{"formula": "MgPd", "sg": "P4/mmm", "case": "(211) surface", "xc": "r²SCAN", "WF [eV]": 3.87}
{"formula": "MnO3Zr", "sg": "R3c", "case": "(11-26) face", "xc": "r²SCAN", "surface energy σ [J/m²]": 1.46}
{"formula": "SiBr2Cl2 (dibromodichlorosilane)", "sg": "C2/c", "case": "(20-3) face", "xc": "r2SCAN+rVV10", "surface energy σ [J/m²]": 0.10}
{"formula": "Ba4O6Pb", "sg": "R-3c", "xc": "HSE06", "computed VBM–CBM gap [eV]": 3.26}
{"formula": "AlB6Nb2", "sg": "P6/mmm", "case": "(10-11) face", "xc": "r²SCAN", "surface energy σ [J/m²]": 1.91}
{"formula": "Hf3NZn", "sg": "Cmcm", "case": "(130) face", "xc": "r²SCAN", "WF [eV]": 3.91}
{"formula": "RuTcZr2", "sg": "Fm-3m", "xc": "r²SCAN", "K0 [GPa]": 190}
{"formula": "Ba7Cu24O32Zn", "sg": "Fmm2", "xc": "PBEsol", "E_f [eV/atom]": -1.06}
{"formula": "Ta2Fe3Ge", "sg": "P63/mmc", "xc": "r²SCAN", "largest site-resolved magnetic moment [μ_B]": 2.28, "μ_0M_s [T]": 0.00, "magnitude of the spin polarisation of the Fermi-level density of states [%]": 0.00, "ferromagnetic stabilization energy relative to the lowest competing magnetic order [meV per magnetic atom]": -17}
{"formula": "Au2Mg3Sn", "sg": "P-3m1", "xc": "r²SCAN", "E_f [eV/atom]": -0.40}
{"formula": "Sc3AsTe3", "sg": "I4132", "case": "(100) surface", "xc": "r²SCAN", "surface energy σ [J/m²]": 0.44}
{"formula": "Ba2BiLaO6", "sg": "C2/m", "xc": "r²SCAN", "magnetization M [μB/atom]": 0.00}